DFT results

- regular Si-Si bond with added H and Cl near the interface of Si4O5N2 on Si(001), in the silicon, 1.0 Å away from interface 1: hybrid DFT (HSE06) (remark: one site in one model; the defect moves or rebonds away from this site; not checked against measurements) fixed-charge (q = 0) binding energy relative to free H and Cl atoms, positive if bound 4.64 eV, binding energy (positive if bound) relative to a free H atom and a free Cl atom (Fermi level at the VBM of Si) 4.64 eV, binding energy (positive if bound) relative to a free H atom and a free Cl atom (Fermi level at mid-gap of Si) 4.64 eV, binding energy (positive if bound) relative to a free H atom and a free Cl atom (Fermi level at the CBM of Si) 4.64 eV